Calculated properties

Compound  Symmetry  Case  Functional  Remark  Result
cubic In2O3  -  H_i-F_i pair, spin magnetic moments of 1 and 0 μB in charge states +1 and 0, respectively  HSE06 hybrid DFT  -  mass-weighted displacement ΔQ between the charge states (+1/0) 3.07 amu^½ Å; largest displacement of an atom between the charge states (+1/0) 0.16 Å
alpha-quartz SiO2  P3221  Li_i-N_O pair, spin magnetic moments of 1 and 0 μB in charge states +1 and 0, respectively  HSE06 hybrid DFT  -  mass-weighted displacement ΔQ between the charge states (+1/0) 1.87 amu^½ Å; largest displacement of an atom between the charge states (+1/0) 0.21 Å
monoclinic HfO2  P21/c  H_i-Ca_Hf pair, spin magnetic moments of 1 and 0 μB in charge states +2 and +1, respectively  HSE06 hybrid DFT  the same atoms are lower as another defect  mass-weighted displacement ΔQ between the charge states (+2/+1) 3.28 amu^½ Å; largest displacement of an atom between the charge states (+2/+1) 0.14 Å
alpha-GaN  -  Zn_Ga-Be_Ga pair, spin magnetic moments of 1 and 0 μB in charge states +1 and 0, respectively  r2SCAN meta-GGA  one charge is never the lowest (negative U)  mass-weighted displacement ΔQ between the charge states (+1/0) 1.98 amu^½ Å; largest displacement of an atom between the charge states (+1/0) 0.19 Å
ZB GaAs  -  Cl_As, spin magnetic moments of 0 and 1 μB in charge states +2 and +1, respectively  r2SCAN meta-GGA  one charge is never the lowest (negative U); one charge would lose its carrier to a band  mass-weighted displacement ΔQ between the charge states (+2/+1) 4.21 amu^½ Å; largest displacement of an atom between the charge states (+2/+1) 0.53 Å
c-Si  -  Te_Si-Ge_Si pair, spin magnetic moments of 0 and 1 μB in charge states +2 and +1, respectively  HISS  -  mass-weighted displacement ΔQ between the charge states (+2/+1) 0.46 amu^½ Å; largest displacement of an atom between the charge states (+2/+1) 0.04 Å
A-type La2O3  -  O_i, spin magnetic moments of 1 and 0 μB in charge states -1 and -2, respectively  HSE06 hybrid DFT  one charge is never the lowest (negative U)  mass-weighted displacement ΔQ between the charge states (-1/-2) 4.12 amu^½ Å; largest displacement of an atom between the charge states (-1/-2) 0.20 Å
wurtzite AlN  P63mc  P_N, spin state with total moment 0 μB for defect charge +2 and 1 μB for defect charge +1, metastable form of the defect at charge +2  HSE06 hybrid DFT  -  mass-weighted displacement ΔQ between the charge states (+2/+1) 6.05 amu^½ Å; largest displacement of an atom between the charge states (+2/+1) 0.77 Å
4H-SiC  -  Zn_Si, Si(h) site, total magnetization 3 μ_B (q = +1) and 2 μ_B (q = 0)  DD-r2SCAN  the spin is unsure  mass-weighted displacement ΔQ between the charge states (+1/0) 1.02 amu^½ Å; largest displacement of an atom between the charge states (+1/0) 0.10 Å
interstitial H near SiO2 on the (0001)/(000-1) faces of 4H-SiC, model 3  -  2.4 Å deep in amorphous SiO2, counted from interface 2 (C face (000-1) of 4H-SiC), coordinated by 1 O at charge +1, by 1 O at charge -1  HSE06 hybrid DFT  one site in one model; includes a wider rearrangement of the stack; its rebonding leaves an atom further out short of a bond; involves a charge that breaks a bond of the interface's own; the H stays a proton, with its electrons on the stack's own atoms; its depth differs with its charge; this method missed its lab check; includes rebonding  mass-weighted displacement ΔQ between the charge states (+1/0) 12.4 amu^½ Å
corundum (Al2O3)  -  Al_i, spin magnetic moments of 1 and 0 μB in charge states +2 and +1, respectively  r2SCAN meta-GGA  one charge is never the lowest (negative U)  mass-weighted displacement ΔQ between the charge states (+2/+1) 1.81 amu^½ Å; largest displacement of an atom between the charge states (+2/+1) 0.21 Å
rutile TiO2  -  Co_Ti, spin magnetic moments of 3 and 2 μB in charge states +2 and +1, respectively  HISS  the same atoms are lower as another defect; one charge is never the lowest (negative U); depends on the cell's size  mass-weighted displacement ΔQ between the charge states (+2/+1) 3.09 amu^½ Å; largest displacement of an atom between the charge states (+2/+1) 0.24 Å
interstitial H near the interface of SiO2 on Si(110)  -  1.3 Å into the amorphous SiO2 from interface 1, bonded to 2 Si at charge +1, bonded to 1 Si at charge -1  HSE06 hybrid DFT  one site in one model; its rebonding leaves an atom further out short of a bond; its depth differs with its charge; this method missed its lab check; includes rebonding  mass-weighted displacement ΔQ between the charge states (+1/-1) 7.0 amu^½ Å
N vacancy near the interface of SiO2 on Si3N4 (model 2)  -  interface 2, depth 0.4 Å into a-SiO2, 3 silicon neighbors  HSE06 hybrid DFT  one site in one model; includes a wider rearrangement of the stack; the defect moves or rebonds away from this site; this method missed its lab check; includes rebonding  mass-weighted displacement ΔQ between the charge states (+1/-1) 15.6 amu^½ Å
β-Si3N4  -  C_N-B_Si pair, N site, CN = 3 (Si), d_avg = 1.74 Å, M = 1 μB (q = -1), 0 μB (q = -2), metastable at q = -1  HSE06 hybrid DFT  the pair isn't bound at some charges  mass-weighted displacement ΔQ between the charge states (-1/-2) 0.99 amu^½ Å; largest displacement of an atom between the charge states (-1/-2) 0.08 Å
C  Fd-3m  H_i-Al_C pair, spin magnetic moments of 1 and 0 μB in charge states -1 and -2, respectively  r2SCAN meta-GGA  the pair isn't bound at some charges  mass-weighted displacement ΔQ between the charge states (-1/-2) 0.49 amu^½ Å; largest displacement of an atom between the charge states (-1/-2) 0.15 Å